Computed values

Crystal	System	Functional	Remark	Activation barrier (from the adsorbed state) [eV]	Transition-state energy (relative to the separated reactants) [eV]	Reverse barrier (from the adsorbed products) [eV]	Overall barrier (largest rise from any state to a later one, desorption included) [eV]
α-cristobalite SiO2(101) with 4.9 Q3 silanols (single Si-OH) per nm²	reaction O-AlEt2* + H2O + H2O → O-AlEt(OH)* + C2H6 + H2O (co-reactant's ligand exchange; following O-H* + AlEt3 → O-AlEt2* + C2H6; the grafted Al is bonded to one O and one OH of the surface), periodic surface cell, 1.63 nm²	r2SCAN+rVV10	this method missed its lab check on barriers	0.67	-0.89	2.32	1.26
F/Si(100)-(2×1) with F-Si-Si-F dimers	etch step (*Si)2(*SiF)Si• + NF3(g) → (*Si)2(*SiF)SiF + NF2(g) (the dangling bond taking F from NF3), supercell cross-section 1.18 nm²	HSE06-D3(BJ)//r2SCAN+rVV10	this method missed its lab check on barriers; semilocal DFT tends to lower or remove radicals' barriers	0.29	0.16	3.35	0.29